[LAK on r2SCAN geometries] low-density amorphous InGaZnO4 (4.75 g/cm³), O atom (bonded to 1 In, 1 Ga and 1 Zn; 2.45 Å from the defect) at interstitial H (charge -1; as H on metal; nearest metals Ga at 1.6 Å, In at 2.3 Å, Zn at 2.7 Å, Ga at 3.0 Å and Ga at 3.0 Å) (remark: such values missed their lab check; a learned potential made the glass; usually not the lowest form at this charge; includes a lasting rearrangement of the glass): NQCC C_Q for ¹⁷O = 5.81 MHz